First-principles data

formula & method & remark & log10(kf/s⁻¹) at 200 °C & log10(kf/s⁻¹) at 300 °C & log10(kf/s⁻¹) at 400 °C & 300 °C reverse rate constant per site at unit coverages, log10(k/s⁻¹) \\
\hline
the reaction CH3CHCH* → CH3CCH* + H* on Ru(0001) & harmonic transition-state theory on rev-vdW-DF2 & this method missed its lab check on barriers & 9.8 & 10.4 & 10.8 & 4.6 \\
reaction Mo((CH3)3CN)* → Mo(CH3C(CH2)(CH3)N)* + H* on Mo(321) & harmonic transition-state theory on rev-vdW-DF2 & this method missed its lab check on barriers & 6.2 & 7.3 & 8.1 & 2.6 \\